First-principles data

C on Si's site near the interface of nitrided SiO2 on the polar faces of 4H-SiC, 4H-SiC (0001) Si-face/SiO2 after nitridation, interface 1, 0.7 Å into the 4H-SiC by HSE06 (remark: one site in one model; one charge is only metastable; this method missed its lab check) => transition level above valence band of 4H-SiC (+2/+1) -0.45 eV